Computed values

With DFT (LDA), we obtain for the ZrNb3Al2C2(11-20) surface (P3m1, No. 156) (7.8 Å slab) a density of states within about 0.2 eV of the Fermi energy of 0.627 states/eV per atom.

Calculations on the (100) surface of LaGe (lanthanum monogermanide) (Cmcm, No. 63) (9.1 Å slab) with HISS yield a density of states within about 0.2 eV of the Fermi energy of 0.629 states/eV per atom.

Calculations on the TiTaW2(010) surface (Imm2, No. 44) (4.5 Å slab) with DFT (LDA) yield a density of states within about 0.2 eV of the Fermi energy of 1.284 states/eV per atom.

With DFT (PBEsol), we obtain for the TaNi4Al5(110) surface (P4/mmm, No. 123) (6.0 Å slab) (remark: doubtful) a density of states within about 0.2 eV of the Fermi energy of 0.592 states/eV per atom.

Calculations on the (10-10) surface of TaAl (P63/mmc) (12.6 Å film) with DFT (r2SCAN) yield a density of states within about 0.2 eV of the Fermi energy of 0.516 states/eV per atom.

Calculations on the (11-20) surface of Zr4CSb2As (P-3m1) (7.2 Å film) with DFT (r2SCAN) yield a density of states within about 0.2 eV of the Fermi energy of 0.549 states/eV per atom.

With DFT (r2SCAN), we obtain for the HfZrCTe(11-20) surface (P-3m1, No. 164) (7.0 Å slab) a density of states within about 0.2 eV of the Fermi energy of 0.564 states/eV per atom.

With hybrid DFT (HSE06), we obtain for the Ag9Cu(110) surface (P4/mmm, No. 123) (6.1 Å slab) a density of states within about 0.2 eV of the Fermi energy of 0.248 states/eV per atom.

Calculations on the Hf2InN(11-20) surface (R3m, No. 160) (8.0 Å slab) with r2SCAN+SOC yield a density of states within about 0.2 eV of the Fermi energy of 0.608 states/eV per atom.

With r2SCAN+rVV10, we obtain for the PdAuIn2(110) surface (Fm-3m, No. 225) (7.0 Å slab) a density of states within about 0.2 eV of the Fermi energy of 0.295 states/eV per atom.

With rVV10, we obtain for LuHCl (R-3m) a density of states within about 0.2 eV of the Fermi energy of 0.147 states/eV per atom.

With DFT (r2SCAN), we obtain for Ti3PdAl2 (Cmmm, No. 65) a density of states within about 0.2 eV of the Fermi energy of 0.863 states/eV per atom.

With DFT (r2SCAN), we obtain for the (110) surface of Ti2Ga3 (P4/m) (17.6 Å film) a density of states within about 0.2 eV of the Fermi energy of 0.622 states/eV per atom.

With DFT (PBEsol), we obtain for a (110) film of Sr2MgZn (about 14 Å thick (on the ordered crystal's own axes), with Cd for the outermost Zn) a density of states within about 0.2 eV of the Fermi energy of 0.846 states/eV per atom.

With hybrid DFT (HSE06), we obtain for the (100) surface of Sc5GeSe5 (C2/m) (5.7 Å film) a density of states within about 0.2 eV of the Fermi energy of 0.225 states/eV per atom.

With DFT (r2SCAN), we obtain for ordered Ga0.5Al0.5Bi (R3m, No. 160) a density of states within about 0.2 eV of the Fermi energy of 0.026 states/eV per atom.